Calculated properties

Ba2SrSiO5 (I4/mcm, tetragonal) / optB88-vdW (remark: doubtful: it includes the strain energy of another functional's geometry) / energy of formation -3.2 eV/atom
Rh3Cu2In (P4/mmm, tetragonal) / r²SCAN / energy of formation -0.1 eV/atom
Ga2Al2N3P (Cmm2, orthorhombic) / GGA-PBEsol / energy of formation -0.7 eV/atom
Ba2Sr2AsSbCl2 (P2/m, monoclinic) / HSE / energy of formation -1.8 eV/atom
Nb3ZnPt4 (I4/mmm) / PET-OMat-S (machine-learned potential) / energy of formation -0.5 eV/atom
V3FeO6 (R3, rhombohedral) / BEEF-vdW / energy of formation -2.1 eV/atom
In3PAsSb (Cm, monoclinic) / GGA-PBEsol / energy of formation -0.1 eV/atom
AuGeAs (R3m, rhombohedral) / SCAN (remark: doubtful: it includes the strain energy of another functional's geometry) / energy of formation -0.1 eV/atom
SrCa2PbSe4 (P2/m, monoclinic) / AM05 / energy of formation -1.6 eV/atom
Sr3Al2P4 (C2/c, monoclinic) / LDA (remark: doubtful: it includes the strain energy of another functional's geometry) / energy of formation -1.0 eV/atom
Mg2Pt4Pd2B (I4/mmm, tetragonal) / GGA-PBEsol / energy of formation -0.7 eV/atom
HfRuI6 (P-31m, trigonal) / LDA / energy of formation -1.0 eV/atom
MgPd3Au2 (P-3m1, trigonal) / r²SCAN / energy of formation -0.4 eV/atom
Hf2Co (P-3m1, trigonal) / r²SCAN (remark: doubtful) / energy of formation 0.1 eV/atom
Pt8NiAu (P4/m, tetragonal) / HSE (remark: doubtful) / energy of formation -0.1 eV/atom
Cs4AgAuPAs (Cm, monoclinic) / r²SCAN / energy of formation -0.5 eV/atom